Computed values

gas-phase reaction Sb(SiMe3)3 + HF → Sb(SiMe3)2F + SiHMe3 / ωB97M(2)//PBE0-D3(BJ) (remark: not checked against measurements) / reaction enthalpy at 298 K: 27.3 kJ/mol
solid Ga2(tmeda)(Me)6, 2 formula units per primitive cell of the P21/c molecular crystal / PBE0-D4//rev-vdW-DF2 (remark: the same calculation in rev-vdW-DF2 missed its lab check on differences between like compounds) / static sublimation energy (no vibrations): 114.3 kJ/mol / sublimation enthalpy at 298 K: 107.9 kJ/mol / D4 dispersion part of the static sublimation energy: 109.6 kJ/mol
H-terminated Si₀.₅Ge₀.₅(100)-(2×1) surface with one H per dimer atom, etch step (*Ge)2(*SiH)GeH + CF3(g) → (*Ge)2(*SiH)Ge• + CHF3(g) (CF3• taking H), A = 1.22 nm² per surface cell / r2SCAN+rVV10 (remark: one random arrangement of the alloy) / zero-point correction to the adsorption energy before reaction: 0.02 eV / zero-point correction to the reaction energy (from the separated reactants to the separated products): 0.15 eV
polar o-phase (Pca21) Hf₀.₅Zr₀.₅O₂ (110) film with 8 layers of metal ions and vacuum on both sides, c is the polar axis, cation planes alternate between Hf and Zr, in-plane strain -3% (biaxial), nothing adsorbed / one-shot HSE06 on r2SCAN+rVV10 orbitals and geometries (remark: not checked against measurements) / energy of the equally strained crystal that it was cut from relative to the bulk monoclinic (P21/c) phase without strain: 156.3 meV per cation
inward hydrogen diffusion at RuAl(100) (Al-terminated), 1.4 H/nm², most stable site at depth ≤ 2.15 Å → most stable site at 2.15–4.3 Å depth / BEEF-vdW on rescaled rev-vdW-DF2 geometries (remark: not checked against measurements; has an imaginary mode, so a lower structure may lie near) / overall barrier (without zero-point energy): 0.15 eV
Si2 Ti1 (space group Cmcm), antisite Ti on the Si sublattice (TiSi), site symmetry m2m, multiplicity 4, lowest of such forms found / r2SCAN + dilute-defect thermodynamics with r2SCAN vibrations (remark: not checked against measurements) / log10 of the equilibrium concentration per lattice site at 400 °C (stoichiometric crystal): -16.1 / log10 of the equilibrium concentration per lattice site at 400 °C (0.2 at.% excess Si): -22.6 / log10 of the equilibrium concentration per lattice site at 400 °C (0.2 at.% excess Ti): -3.5
Y,Ga-codoped t-ZrO₂ (P42/nmc) with 6.25% Y and 6.25% Ga on the cation sublattice and 3.12% of O sites vacant for charge compensation, zero stress, one Zr₂₈Y₂Ga₂O₆₂ special quasirandom structure (SQS) / r2SCAN+rVV10 (remark: not checked against measurements) / shortest edge of the pseudocubic cell: 5.088 Å / middle edge of the pseudocubic cell: 5.126 Å / longest edge of the pseudocubic cell: 5.129 Å
4H-SiC (space group P6₃mc), W interstitial (Wᵢ), 4H polytype, charge state +1, S = 1/2, approximately C_3v symmetry / HSE06 / net spin on all the C atoms: 0.29 electrons / net spin on all the Si atoms: 0.18 electrons / net spin on all the W atoms: 0.53 electrons
tetragonal (P42/nmc) Hf₀.₅Zr₀.₅O₂ doped with 12.5 at.% Ce (cation basis), epitaxial constraint: polar phase (111), biaxial strain 0%, orientation of lowest energy for this phase, 1 SQS, Hf₁₄Zr₁₄Ce₄O₆₄ / r2SCAN+rVV10 (remark: the tetragonal cell is distorted, and is tetragonal only on average) / density: 8.116 g/cm³ / effective polar phonon frequency: 226 cm-1
amorphous Al2O3 with 7.2 OH per nm², H2 adsorbed on a full inhibitor layer of CF3COOH (bound by CF3COOH + OH* → C2O2F3* + H2O; 3.6 per nm²), 1.11 nm² cell / r2SCAN+rVV10 (remark: one patch of a glass that a learned potential made; the slab has a lower form) / shortest distance from the molecule's H to the surface's Al: 2.47 Å / net Bader charge of the adsorbed molecule: 0.01 e
amorphous InGaZnO4 of low density (4.75 g/cm³), O atom (bonded to 1 In, 1 Ga and 1 Zn; 2.85 Å from the defect) at interstitial H (charge -1; as H on metal; nearest metals Zn at 1.6 Å, In at 2.1 Å, Zn at 2.1 Å, Ga at 3.0 Å and In at 3.2 Å) / HSE06 on r2SCAN geometries (remark: such values missed their lab check; a learned potential made the glass; usually not the lowest form at this charge) / quadrupole coupling C_Q of ¹⁷O: 5.39 MHz
amorphous oxide with a metal composition of In:Ga:Zn = 2:1:3, O atom (bonded to 1 Ga and 3 Zn at 1.83 to 2.19 Å), quenched sample no. 1, free of defects / HSE06 on r2SCAN geometries (remark: such values missed their lab check; a learned potential made the glass) / quadrupole coupling C_Q of ¹⁷O: -4.63 MHz